Calculated properties

With r²SCAN+rVV10, we obtain for trimethyl(pyrrolidino)silane adsorbed on amorphous SiO2 with 4.1 OH per nm² (coverage 0.69 per nm², intact) (remark: one small patch, and a learned potential made the glass; the surface is metastable, as it has a lower form; at best metastable, as a reacted form is lower in r2SCAN+rVV10) a surface deformation energy of 0.36 eV, a molecular deformation energy on adsorption of 0.12 eV, an interaction energy of the deformed adsorbate and surface of -1.64 eV and an adsorption energy contribution from nonlocal vdW correlation of -0.44 eV.
With r²SCAN+rVV10, we obtain for CHF3 adsorbed on Si(111)-(1×1)-H with monolayer H termination of the top Si atoms (coverage 0.87 per nm², intact) a surface deformation energy of 0.00 eV, a molecular deformation energy on adsorption of 0.00 eV, an interaction energy of the deformed adsorbate and surface of -0.14 eV, an adsorption energy contribution from nonlocal vdW correlation of -0.11 eV, a ΔE_ZPE on adsorption of 0.01 eV and a highest harmonic ν̃ of the adsorbate of 3095 cm-1.
Calculations on atomic F adsorbed on hydroxylated monoclinic HfO2(-111), with 2.3 terminal OH and 2.3 bridging OH per nm² (coverage 0.76 per nm²) with r²SCAN+rVV10 yield a surface deformation energy of 2.00 eV, an interaction energy of the deformed adsorbate and surface of -4.98 eV, an adsorption energy contribution from nonlocal vdW correlation of -0.11 eV, a ΔE_ZPE on adsorption of 0.06 eV and a highest harmonic ν̃ of the adsorbate of 440 cm-1.
Calculations on the Br2 adsorption complex on OH-covered amorphous Al2O3, with 7.2 OH groups/nm² (coverage 0.90 per nm², intact) with r²SCAN+rVV10 (remark: one small patch, and a learned potential made the glass; the surface is metastable, as it has a lower form; a bond of the surface opens) yield a surface deformation energy of 0.24 eV, a molecular deformation energy on adsorption of 0.13 eV, an interaction energy of the deformed adsorbate and surface of -1.38 eV, an adsorption energy contribution from nonlocal vdW correlation of -0.27 eV, a ΔE_ZPE on adsorption of 0.02 eV and a highest harmonic ν̃ of the adsorbate of 233 cm-1.